Calculated properties

Crystal & Symmetry & System & Theory & Remark & Result \\
\hline
purple gold & Fm$\bar{3}$m & gold vacancy (VAu) & r2SCAN + defect scattering theory & not checked against measurements; spin-orbit coupling would change it & residual resistivity in the dilute limit 6.66 μΩ cm per at.% \\
ruthenium aluminide & Pm$\bar{3}$m & niobium substitutional on aluminum (NbAl) & PBEsol + defect scattering theory & not checked against measurements & residual resistivity in the dilute limit 4.25 μΩ cm per at.% \\
zirconium monosilicide & Cmcm & zirconium vacancy (VZr) & LAK + defect scattering theory & not checked against measurements & residual resistivity in the dilute limit (averaged over directions) 54.6 μΩ cm per at.% \\
Ru2Si & Pnma & Ru vacancy, the 4c Ru site whose nearest neighbor is Si at 2.44 Å & PBEsol + defect scattering theory & not checked against measurements & residual resistivity in the dilute limit (averaged over directions) 46.4 μΩ cm per at.% \\
titanium disilicide & Cmcm & titanium antisite on the silicon site (TiSi), the 4c Si site whose nearest neighbor is Si at 2.51 Å & r2SCAN + defect scattering theory & not checked against measurements & residual resistivity in the dilute limit (averaged over directions) 72.6 μΩ cm per at.%; residual resistivity in the dilute limit (along a) 47.7 μΩ cm per at.%; residual resistivity in the dilute limit (along b) 132 μΩ cm per at.%; residual resistivity in the dilute limit (along c) 38.5 μΩ cm per at.% \\
ditantalum silicide & I4/mcm & off-center N on the Si site & r2SCAN + defect scattering theory & not checked against measurements; spin-orbit coupling would change it & residual resistivity in the dilute limit (averaged over directions) 37.4 μΩ cm per at.%; residual resistivity in the dilute limit (along a) 42.6 μΩ cm per at.%; residual resistivity in the dilute limit (along c) 27.1 μΩ cm per at.% \\
gold & Fm$\bar{3}$m & substitutional platinum impurity (PtAu) & PBEsol + defect scattering theory & spin-orbit coupling would change it & residual resistivity in the dilute limit 0.681 μΩ cm per at.% \\
AlPd & P2$_{1}$3 & aluminum vacancy (VAl) & PBEsol + defect scattering theory & not checked against measurements & residual resistivity in the dilute limit 53.1 μΩ cm per at.% \\